Computed values

HISS gives ordered Mg4AuCu2Al0.5Ga0.5 [P2/m, no. 10] a density of states within about 0.4 eV of the Fermi level of 0.239 states/eV per atom.
HSEsol gives a Va_Cu^{0} center (site 3 of 3) in Ni2Cu5Al [Pbam, no. 55] (calculated in a cell of 32 atoms) a density of states within about 0.4 eV of the Fermi level of 0.234 states/eV per atom.
r²SCAN+D3(BJ) predicts that a S_O center (next to 4 Lu) in Lu2Ir2O7 pyrochlore (on 1 of 28 sublattice sites) has a density of states within about 0.4 eV of the Fermi level of 0.406 states/eV per atom.
HSE06 gives a Ca_i^{0} center in CaMg8Al4 [C2/m, no. 12] (calculated in a cell of 26 atoms) a density of states within about 0.4 eV of the Fermi level of 0.369 states/eV per atom.